{"formula": "monoclinic K2BaGeO4", "sg": "C2, no. 5", "case": "on the lattice of K2PbGeO4", "xc": "LAK", "mean electron mass [electron masses]": 0.42}
{"formula": "W2Se3Te", "case": "sheet, +1.6% biaxial strain in its plane", "xc": "WC", "mean electron mass [electron masses]": 0.33}
{"formula": "tetragonal Sr2BiNbO6", "sg": "I4/m, no. 87", "xc": "DFT (LDA)", "mean electron mass [electron masses]": 0.55}
{"formula": "B4 magnesia", "xc": "WC", "mean electron mass [electron masses]": 0.34}
{"formula": "trigonal ordered CuIn0.5Ga0.5O2", "sg": "P-3m1, no. 164", "case": "at 12 GPa", "xc": "DFT-PBE", "mean electron mass [electron masses]": 0.46}
{"formula": "MgCdZn2Te4", "sg": "Cm", "case": "+0.75% biaxial strain in the (001) plane", "xc": "PBE+D3(BJ)", "mean electron mass [electron masses]": 0.11}
{"formula": "monoclinic NaH4BO4 (sodium metaborate dihydrate)", "sg": "P21/c, no. 14", "xc": "PBE+D3(BJ)", "mean electron mass [electron masses]": 0.55}
{"formula": "tetragonal ordered Sn0.5Ge0.5O2", "sg": "I41md, no. 109", "case": "-1.5% biaxial strain in the (001) plane", "xc": "revPBE+D3", "mean electron mass [electron masses]": 0.15}
{"formula": "SnSi2O6", "sg": "C2", "case": "-1.6% biaxial strain in the (001) plane", "xc": "revTPSS", "mean electron mass [electron masses]": 0.57}
{"formula": "orthorhombic AuAsF4", "sg": "Cmmm, no. 65", "xc": "DFT-PBEsol", "mean electron mass [electron masses]": 0.65}
{"formula": "2H-tungsten disulphide", "xc": "LDA (VWN)", "mean electron mass [electron masses]": 0.56}
{"formula": "HfSnTe4", "sg": "I-4", "xc": "DFT-PBE", "mean electron mass [electron masses]": 0.60}
{"formula": "cubic Cs2NaAlCl6", "sg": "Fm-3m, no. 225", "xc": "DFT-r2SCAN", "mean electron mass [electron masses]": 0.45}
{"formula": "orthorhombic MgZn2O3", "sg": "Cmc21, no. 36", "case": "+4.5% shear strain between [010] and [100]", "xc": "RPBE", "mean electron mass [electron masses]": 0.25}
{"formula": "In2O3", "sg": "C2/m", "case": "-1% biaxial strain in the (100) plane", "measured": "unstrained In2O3 (Ia-3): electron mass 0.3 m_e (density-of-states)", "xc": "DFT-r2SCAN", "mean electron mass [electron masses]": 0.19}
{"formula": "rhombohedral Y2O3 (yttrium(III) oxide)", "sg": "R-3c, no. 167", "xc": "RPBE", "mean electron mass [electron masses]": 0.52}
{"formula": "monoclinic ordered InGa0.5Al0.5O3", "sg": "Cm, no. 8", "xc": "DFT-r2SCAN", "mean electron mass [electron masses]": 0.25}
{"formula": "monoclinic Ba3Al2SnO8", "sg": "Cm, no. 8", "xc": "PBE+U", "mean electron mass [electron masses]": 0.46}
{"formula": "monoclinic CSi2O6", "sg": "C2, no. 5", "xc": "revPBE", "mean electron mass [electron masses]": 0.59}
{"formula": "rhombohedral YInN2", "sg": "R-3m, no. 166", "xc": "WC", "mean electron mass [electron masses]": 0.18}
{"formula": "cubic LiAlIr4O8", "sg": "F-43m, no. 216", "xc": "DFT-PBE", "mean electron mass [electron masses]": 0.55}
{"formula": "monoclinic Bi2AsPO8", "sg": "C2, no. 5", "xc": "DFT-PBE", "mean electron mass [electron masses]": 0.88}
{"formula": "monoclinic ordered Hf0.25Zr0.5Ti0.25O2", "sg": "Cm, no. 8", "xc": "WC", "mean electron mass [electron masses]": 0.88}
{"formula": "tetragonal SnHfO4", "sg": "P-421m, no. 113", "case": "+3% uniaxial strain along [110], other dimensions held", "xc": "DFT-r2SCAN", "mean electron mass [electron masses]": 0.41}